formula, symmetry, method, computed band gap [eV], expt.
BaK2Cl4, I4/mmm, HSE06 hybrid DFT, 6.43, -
NbCaN2, R-3m, r2SCAN meta-GGA, 0.00, -
In2Te3S2, Cmc2_1, HSE06 hybrid DFT, 1.37, -
CdSb7As, P3m1, r2SCAN+rVV10, 0.00, -
In2MgSe4, R-3m, HSE06+D3, 1.39, -
Be2CaCl6, Cm, HSE06 hybrid DFT, 6.29, -
ZnLi2SiTe4, I-42m, HSE06 hybrid DFT, 1.83, -
Be4CuV, R-3m, r2SCAN meta-GGA, 0.00, -
RbTlI3Br, I4mm, HSE06 hybrid DFT, 2.41, -
GaCl, Cmcm, HSE06 hybrid DFT, 1.71, -
KCu3Te2, C2/m, DD-r2SCANH with spin-orbit coupling, 1.20, -
ordered InTe0.5Se0.5, R3m, HSE06 hybrid DFT, 0.93, -
LiCa2C3H, P4/mbm, HSE06 hybrid DFT, 1.99, -
ThCaAs2, R-3m, HSE06 with spin-orbit coupling, 0.56, -
ZrIn2Br6, I4/m, HSE06 hybrid DFT, 2.98, -
ScCuRa2O4, P4/mmm, HSE06 hybrid DFT, 3.64, -
ThSrN2, P6_3/mmc, HSE06 hybrid DFT, 1.81, -
Ca(N3)2, Fddd, HSE06 hybrid DFT, 4.78, -
ZrO2, P-43m, HSE06 hybrid DFT, 5.75, ZrO2 (phase not stated): band gap = 5.8 eV (indirect)
TaAgS3, Cmcm, HSE06 hybrid DFT, 0.39, -
NaBC4O8, Cmcm, HSE06 hybrid DFT, 5.41, -
Rb2Na3C2N7, Fmmm, DFT (PBEsol), 2.98, -
Li6NS, P-3m1, r2SCAN meta-GGA, 0.00, -
CsIrPbH6, R3m, G0W0 with spin-orbit coupling, 3.31, -
NF8Br, I-4, HSE06 hybrid DFT, 4.57, -
Hf3ZrPb2C2, P3m1, r2SCAN meta-GGA, 0.00, -
Li(NH3)I, Cmc21, vdW-DF3-opt2, 3.96, -
Rb2O2, Immm, r2SCAN meta-GGA, 2.26, -
GaAuO3, Pmma, r2SCAN+rVV10, 1.45, -
RhAlNa2O4, C2/m, HSE06 hybrid DFT, 3.69, -
ZrCu2Cl6, C2, HSE06 hybrid DFT, 2.78, -
InTaS2, P63/mmc, vdW-DF-cx, 0.00, -